| compound | space group | method | calculated least direct gap [eV] | calculated band gap with spin-orbit coupling [eV] |
|---|---|---|---|---|
| titanium tetrafluoride (TiF4) | #14 | HSE06 | 6.85 | 6.84 |